r2SCAN+rVV10 predicts that an N atom (in C8H24N4Ta; bonded to 2 C and Ta; one of 4 alike) of the adsorbed product of the step O-H* + Ta(NMe2)5 → O-Ta(NMe2)4* + HNMe2 on hydroxylated wurtzite ZnO(10-10) with 3.0 on-top OH, 3.0 μ-OH and 3.0 H2O per square nanometre (areal coverage of 0.75 per square nanometer) (remark: the product may have lower forms) has a shortest N–C bond of 1.44 angstrom, a N-C bond length (max) of 1.45 angstrom, a d(N–Ta) of 2.03 angstrom and a height h above the top non-H atom of the adsorbate-free slab of 2.4 angstrom.

r2SCAN+rVV10 gives an N atom (bonded to 2 C and Ti) of intact adsorbed Ti(NMe2)4 on beta-Si3N4 (0001) (clean surface) (areal coverage of 0.67 per square nanometer) (remark: the surface is metastable, as it has a lower form; at best metastable, as a reacted form is lower) a shortest N–C bond of 1.44 angstrom, a N-C bond length (max) of 1.45 angstrom, a d(N–Ti) of 1.90 angstrom and a height h above the top non-H atom of the adsorbate-free slab of 3.8 angstrom.

r2SCAN+rVV10 gives an N atom (bonded to 2 C and Zr; one of 2 alike) of intact adsorbed Zr(NMe2)4 on bare monoclinic ZrO2(-111) (coverage 0.75 per nm²) (remark: at best metastable, as a reacted form is lower) a shortest N–C bond of 1.44 angstrom, a N-C bond length (max) of 1.45 angstrom, a d(N–Zr) of 2.09 angstrom and a height h above the top non-H atom of the adsorbate-free slab of 2.7 angstrom.